Simulation summary

* CsCuS (cesium copper sulfide) (Cmcm, orthorhombic): r2SCAN+rVV10 energy of formation -0.85 eV/atom
* CsTl2InF6 (cesium thallium indium fluoride) (R3, rhombohedral): PBE0 volume 21.2 Å³/atom
* CuGaGe2N4 (Pc, monoclinic): r2SCAN meta-GGA energy of formation -0.19 eV/atom
* YbOsB4 (ytterbium osmium boride) (Cmmm, orthorhombic): r2SCAN meta-GGA density 11.28 g/cm³, energy above competing phases -34 meV/atom, cohesive energy 6.39 eV/atom, states at Fermi level 0.41 per eV per atom
* ZnMo3Se4 (zinc molybdenum selenide) (P1, triclinic): r2SCAN meta-GGA density 6.88 g/cm³, energy above competing phases 53 meV/atom, cohesive energy 4.14 eV/atom
* K3Cu4Fe2S6 (potassium copper iron sulfide) (C2/m, monoclinic): r2SCAN meta-GGA calculated band gap 0.92 eV
* barium fluorozirconate (Cmme, orthorhombic): HSE06 hybrid DFT calculated band gap 8.64 eV
* cobalt(III) oxyfluoride (Pmn21, orthorhombic), transition: Néel: r2SCAN linear response mean-field Néel temperature by linear response 1158 K, Curie-Weiss temperature by linear response -1313 K, magnon bandwidth by linear response 181 meV, magnon speed by linear response 63.0 km/s
* Bi2FeOs3O14 (bismuth iron osmium oxide) (C2/m, monoclinic): r2SCAN meta-GGA net moment 0.10 μB/atom
* Cs3KCdSe3 (cesium potassium cadmium selenide) (P31c, trigonal): HSE06 hybrid DFT calculated least direct gap 2.77 eV
* cesium hexachloroantimonate(V) (R-3m, rhombohedral): r2SCAN meta-GGA net moment 0.00 μB/atom
* NaLi2Sb (sodium lithium antimonide) (Fm-3m, cubic): r2SCAN meta-GGA bulk modulus 31 GPa
* RbMnGa2O5 (rubidium manganese gallium oxide) (Ama2, orthorhombic): r2SCAN+U energy of formation -1.99 eV/atom
* La5Te3 (lanthanum telluride) (P63/mcm, hexagonal): r2SCAN+rVV10 energy of formation -1.34 eV/atom
* filled skutterudite NdFe4Sb12: r2SCAN meta-GGA (remark: 4f moments left out) net moment 0.00 μB/atom
* Fe3OCl5 (Cm, monoclinic): r2SCAN+rVV10 energy of formation -1.20 eV/atom